Simulation summary

Crystal  Symmetry  System  Theory  Remark  Result
clean Co(0001) surface  -  band of the Mo-Cl stretch of Cl bonded to two Co and Mo (one mode per cell) at the reacting site after the step MoCl5 → MoCl4* + Cl*, 0.8 nm² cell  r2SCAN+rVV10  not checked against measurements; the product may have lower forms  infrared intensity per cell for polarization perpendicular to the surface 0.1 km/mol
gas-phase ligand exchange between TiHBr3 and AlH3 to form TiH2Br2 and AlH2Br  -  -  collision-limit rate theory on r2SCAN-D4//ωB97X-D3(BJ)  not checked against measurements; no saddle was found, and the real rate may be far lower; the pair may be trapped as a complex  log10 of an upper limit on the rate constant (cm³ molecule⁻¹ s⁻¹) at 100 °C in the high-pressure limit -14.6; log10 of an upper limit on the rate constant (cm³ molecule⁻¹ s⁻¹) at 200 °C in the high-pressure limit -13.1; log10 of an upper limit on the rate constant (cm³ molecule⁻¹ s⁻¹) at 300 °C in the high-pressure limit -12.2; log10 of an upper limit on the rate constant (cm³ molecule⁻¹ s⁻¹) at 400 °C in the high-pressure limit -11.5
F dopant at the O site of amorphous In-Zn-O with cation ratio In:Zn = 2:1  -  at an O site originally bonded to Zn at 1.90 Å, In at 2.05 Å, In at 2.08 Å  DD-PBE0  a learned potential made the glass; not checked against measurements; one site in one model; includes a lasting rearrangement of the glass  Fermi level, counted upwards from the conduction band minimum, at which the ion takes two electrons and parts into a neutral O vacancy and a distant ion (charge +1) 0.40 eV
interstitial fluorine in amorphous InGaZnO4  -  at a site where it rests at charge -1 as a fluoride ion, with F bonded to Zn at 2.01 Å, Zn at 2.10 Å, In at 2.27 Å, Fermi level at the conduction band minimum, against ½F2  HISS  a learned potential made the glass; not checked against measurements; one site in one model; includes a lasting rearrangement of the glass  energy required to form the defect in charge state -1 -3.75 eV
amorphous Ga-Zn oxide (Ga:Zn = 1:1)  -  O atom (bonded to 2 Ga and 1 Zn; 1.98 Å from the defect) at an O vacancy (charge +2; the missing O was bonded to 2 Ga and 1 Zn; nearest metals Ga at 1.8 Å, Zn at 2.5 Å, Ga at 2.6 Å, Ga at 2.7 Å and Ga at 3.4 Å)  LAK on r2SCAN geometries  such values missed their lab check; a learned potential made the glass; includes a lasting rearrangement of the glass  ¹⁷O QCC (C_Q) 5.27 MHz
regular Si atom (as a self-trapping site) near the interface of SiO2 on Si(001) (model 4)  -  1.9 Å into the amorphous SiO2 from interface 1, at a site bonded to 4 O  HISS  one site in one model; shallow levels aren't counted  most stable charge state over the full Si bandgap 0.00 e
decomposition of MoCl4* into MoCl3* and Cl* over the Mo/Si-terminated (110) facet of MoSi2 in its tetragonal phase  -  -  harmonic transition-state theory on r2SCAN+rVV10//rev-vdW-DF2  the same calculation in rev-vdW-DF2 missed its lab check on barriers  log10 of the rate constant of the forward reaction in s⁻¹ at 200 °C 7.0; log10 of the rate constant of the forward reaction in s⁻¹ at 300 °C 8.1; log10 of the rate constant of the forward reaction in s⁻¹ at 400 °C 8.8; log10 of the backward rate constant in site⁻¹ s⁻¹ at 300 °C and unit coverages 9.9; log10 γ at 300 °C, γ = reaction probability per gas-surface collision 0.0
reactant adduct in the vapor-phase ligand-exchange step TiH3Br + BH3 → TiH4 + BH2Br  -  singlet  r2SCAN-D4//ωB97X-D3(BJ)  not checked against measurements  H(298 K) − ΣH(free reactants, 298 K) -259.9 kJ mol⁻¹
an extra Ge atom in amorphous SiOCN with 11% H  -  Fermi level at mid-gap  r2SCAN  not checked against measurements; the glass is a bond-switching model; no lower charge was tried  q of the most stable charge state 0.00 e
interstitial Pb impurity in hydrogenated silicon nitride dielectric (amorphous SiN:H, [H] = 20 at.%)  -  charge 0, mean over cells' lowest sites  PBEsol on r2SCAN geometries  not checked against measurements; the glass is a bond-switching model; the guest binds to a flaw of the glass in some cells  incorporation energy with respect to bulk Pb 1.56 eV; incorporation energy relative to an isolated Pb atom -1.79 eV
reaction Al(CH3)2Cl* + Ti(CH3)Cl3* → Al(CH3)2Cl2* + Ti(CH3)Cl2* on the Al-terminated Al3Ti(110) surface  -  -  rev-vdW-DF2  this method puts whole depositions too far uphill; an adsorbate has partly split  ΔE of reaction with adsorbates at infinite separation 0.27 eV
Al7 B1 N8  Cm, no. 8  Cd atom occupying an Al lattice site (Cd_Al), an ordered alloy, on the 4b site with 4 N neighbours at a mean 1.90 Å, in the growth that favours it most, with chemical potentials relative to the elements of 0 eV for Cd and -2.23 eV for Al  r2SCAN with HSE06 band edges  the host itself is unstable; the chemical potentials are unsure; an unsure finite-size correction; not checked against measurements  formation energy at the VBM for charge state +3 1.68 eV
chd* → cyclo[CH2CHCHCHCHCH]* + H* over iridium (111) precovered with 5.8 CO adsorbates per nm²  -  1.03 nm² cell, chd: 1,3-cyclohexadiene  harmonic transition-state theory on rev-vdW-DF2  this method missed its lab check on clean surfaces' barriers; the layer rearranges into a higher form than its reference, and a lower one may exist; any barrier to entering the layer is left out; may be too fast, as any rise to the separated fragments isn't counted  decadic logarithm of the reactive sticking coefficient at 300 °C in the absence of blocking by the layer 0.0
BaTiO3 perovskite (1 Y replacing Ti, 1 H interstitial, 8-f.u. cell)  -  lowest arrangement found, stress-free, space group P1, pseudocubic axes a ≤ b ≤ c, single domain at 0 K and fixed strain  PBEsol  the same calculation in r2SCAN+rVV10 missed its lab check; the cell is polar, so this may be a frozen ferroelectric's response  average static permittivity ⟨εs⟩ 38.8; static dielectric constant ε0 in the a direction 54.1; zero-frequency dielectric constant for E ∥ b 37.0; static permittivity εc 25.2
pristine (0001) facet of α-phase Al2O3  -  F atom (in F4W; bonded to W; one of 2 alike) of the adsorbed product of the step WF5* → WF4* + F* (earlier: WF6 dissociates at its bond to F), coverage 0.73 per nm²  r2SCAN ΔSCF on r2SCAN+rVV10 geometries  not checked against measurements; the product may have lower forms  initial-state contribution to the F 1s core-level shift relative to F bonded to W in gas-phase WF6 -1.58 eV
second transition state in the aqueous cleavage of the Si-H bond of SiF3-H by NH2O⁻  -  3 further explicit waters, etchant at 1 mol/L, associative path; at this point: Si-O forms  B3LYP-D4/C-PCM  -  silicon–hydrogen separation along the bond to the leaving group 1.490 angstrom; magnitude of the imaginary vibrational frequency 57 1/cm; silicon–oxygen separation along the forming bond 2.964 angstrom; forming bond–leaving group bond angle 77 degrees
the reaction CH3CCH* → CH2CCH* + H* on Co/Si-terminated CoSi2(110)  -  -  optB88-vdW//rev-vdW-DF2  not checked against measurements  ΔE of reaction with adsorbates at infinite separation 0.52 eV
monoclinic (P21/c) HfO2 with La on 3.12% of the cation sites and H on 1.56% of the anion sites  -  stress-free, one quasi-random Hf31LaO63H cell  r2SCAN+rVV10  -  Bader charge of La (average) 2.12 e; Bader charge of Hf (average) 2.72 e; Bader charge of O (average) -1.36 e; Bader charge of H (average) -0.63 e
Al1 N1  -  Zr atom occupying an Al lattice site adjacent to a Be atom occupying an Al lattice site (Zr_Al–Be_Al), charge 0, atom: Zr with 5 N at 2.01 to 2.75 Å, part of the defect  HSE06 ΔSCF on r2SCAN geometries  such values missed their lab check, which had only other elements  Zr 3d core-level binding energy shift relative to substitutional Zr on the Al site in charge state +1 -0.62 eV
Ru (elemental ruthenium)  P6_3/mmc  F-H pair (F off-centre on a vacant Ru site and interstitial H), 96-site cell, pair separation 2.05 Å, no common host neighbours, F with 3 and H with 3 Ru neighbours  r2SCAN  -  minimum H-Ru distance 1.81 angstrom
amorphous In-Ga oxide (In:Ga = 1:2)  -  Ga atom (neighbours O at 1.79, 1.87, 1.99 and 2.24 Å; H at 1.63 Å; nearest metal Ga at 2.80 Å; 1.63 Å from the defect) at an O vacancy holding one H (charge +1; as H on metal; the missing O was bonded to 3 Ga; nearest metals Ga at 1.7 Å, Ga at 1.9 Å, Ga at 2.2 Å, In at 3.2 Å and Ga at 3.7 Å)  r2SCAN ΔSCF  not checked against measurements; a learned potential made the glass; includes a lasting rearrangement of the glass; without the cell's charged background, about 0.2 eV higher per unit of positive charge  Ga 2p XPS binding energy shift vs. the mean over Ga atoms in the defect-free film 0.12 eV
bare wurtzite ZnO(10-10)  -  surface Zn atom (bonded to 3 O, and to F of the adsorbate; level with the adsorbate-free surface's top heavy atom; Zn-O 1.89 to 2.02 Å, Zn-adsorbate F 2.07 Å) beside reacted HF (split into F (on Zn) and H (on O)), coverage 0.75 per nm²  r2SCAN on r2SCAN+rVV10 geometries  other products may be lower  Q_Bader of Zn (ground state) 1.32 e; Bader charge on core-ionised Zn, counting the hole's positive charge 1.89 e
180° wall with an (010) wall plane in the polar o-phase (Pca2_1) of Hf0.833La0.083Ta0.083O2  -  with the tetragonal pattern kept and the polar layers in register, one random arrangement of 216 sites  r2SCAN+rVV10  -  mean bond length dav of Hf away from the domain wall 2.154 angstrom; mean bond length dav of La away from the domain wall 2.424 angstrom; mean bond length dav of Ta away from the domain wall 2.068 angstrom; d_mean(Hf) at the domain wall 2.147 angstrom; d_mean(La) at the domain wall 2.466 angstrom; d_mean(Ta) at the domain wall 2.005 angstrom
hydrogen interstitial (H_i) in amorphous In-Zn oxide with In:Zn = 5:1  -  174-atom sample no. 4  HSE06 (relaxed in HSE06) + transition-state theory with r2SCAN prefactors  a learned potential made the glass; the activation energy is too high, to judge by measurements  log D0 (base 10, D0 in cm²/s) from the Arrhenius relation D = D0 exp(-Ea/kT), q = +1, 100 to 400 °C -2.1
amorphous hydrogenated silicon with 10 at.% hydrogen content (simulated as H12Si108)  -  reaction Si-Si + HBr → Si-Br + H-Si of one molecule with one Si-Si bond, at the bond with the lowest transition state found  PBE0-D3(BJ) on r2SCAN+rVV10 geometries  barely checked against measurements; a learned potential made the glass; probably about 0.2 eV too low, to judge by coupled cluster on molecules; the molecule may have easier ways to react; the attacked bond doesn't fully break  activation energy relative to the molecule's lowest-energy state next to the bond 0.41 eV
a rearranged form of amorphous Si3N4 with NH2 and NH, after adsorbing 0.9 HCl per nm²  -  1.16 nm² cell  r2SCAN+rVV10  a rebuilt layer, which a real surface needn't reach; one patch of a glass that a learned potential made; the starting surface has a lower form  Q_Bader (mean, before modification) of surface N that ends up bonded to 1 added H -2.41 e; mean net atomic charge (Bader) after modification, surface N with 1 added H neighbors -2.04 e
monoclinic HfO2  P21/c  vacancy of Hf next to a vacancy of O, on the O site with 3 Hf neighbours at a mean 2.08 Å, net spin 0 μB at charge -2 and 1 μB at charge -3, in a metastable form at charge -2  HSE06  such barriers missed their lab check, and real ones can be far lower  ΔEb for electron capture, q = -2 (classical, from potential energy curves along the configuration coordinate) 0.04 eV; non-radiative electron-capture barrier by Marcus theory, starting from charge state -2 0.04 eV
zinc-blende SiGe  -  F interstitial adjacent to a B atom occupying a Ge lattice site (F_i–B_Ge), an ordered alloy, charge -1, spin 1/2, about Cs symmetry, nucleus: Ge with 4 Si at 2.40 to 2.41 Å, 3.25 Å from the atom with the most spin  PBEsol on HSE06 geometries  this charge is never the stable one; probably depends on the cell's size  Voronoi atomic spin population ρ 0.020 electrons
transition state of the gas-phase silylation Ni(tmeda)Cl2 + SiH2Cl2 → Ni(SiHCl2)(tmeda)Cl + HCl  -  triplet path; tmeda: tetramethylethylenediamine  ωB97X-V  -  magnitude of the imaginary vibrational frequency 170 1/cm; Ni···H separation in the additional bonding contact between the reactants 1.93 angstrom; Mayer bond order of the extra nickel–hydrogen bond connecting the two reactant fragments 0.14; q_Hirshfeld (first reactant fragment) 0.19 e; net spin population on the first reactant fragment 1.87
α-cristobalite SiO2(101) with 4.9 single silanols per nm²  -  reaction O-InEt2* + O3 → O-InEt(OOOEt)* (oxidant's insertion; following O-H* + InEt3 → O-InEt2* + C2H6; the grafted In is bonded to one O and one OH of the surface), 1.63 nm² cell  rev-vdW-DF2//r2SCAN+rVV10  not checked against measurements  E(product) − E(separated reactants) -2.82 eV; reaction energy relative to the separated reactants, product at the best site found -3.01 eV
Cu on the Si site at the Si-terminated CoSi2(111)/Si-terminated 3C-SiC(111) coincidence interface  -  most stable site, one solute atom per 1.10 nm², matched at 9:13 surface cells, rotated by 13.9°, SiC strained by 1.5% and 1.5%  r2SCAN  an idealized interface, with no sites tried inside the SiC  minimum Cu-Co distance from the solute 2.43 angstrom; minimum Cu-Si distance from the solute 2.55 angstrom; Bader charge of solute Cu 0.08 e; V_Vor(Cu solute) 13.6 Å3
As2 Ga1 In1  -  In primary knock-on atom (PKA), CuAu-ordered zinc blende structure, bonded to 4 As, 144-atom cell at 0 K, kicked about 3° off [001], 50° from pointing at a bonded neighbour, on a line that passes 2.0 Å from the As atom 1.7 Å ahead, one trajectory after a recoil of 18.8 eV  r2SCAN molecular dynamics  -  distance between the recoiling atom and its original site 7.02 fs into the recoil 0.39 angstrom; distance between the recoiling atom and its original site 11.13 fs into the recoil 0.62 angstrom; distance between the recoiling atom and its original site 15.36 fs into the recoil 0.84 angstrom; distance between the recoiling atom and its original site 22.02 fs into the recoil 1.17 angstrom; distance between the recoiling atom and its original site 33.93 fs into the recoil 1.73 angstrom; distance between the recoiling atom and its original site 49.04 fs into the recoil 2.40 angstrom